formula & symmetry & case & functional & calculated electronic band gap [eV] \\
\hline
Si2CO6 & C2 & at 2.5 GPa & HSE06@PBE & 8.4 \\
HgAgBrI & No. 156 & at 1.5 GPa & PBE+D3(BJ) & 0.0 \\
Cd₂V₂O₇ (cadmium pyrovanadate) & No. 12 & - & GW (G₀W₀@PBE) & 4.3 \\
LiMnPO4 & I-4 & - & LAK & 3.2 \\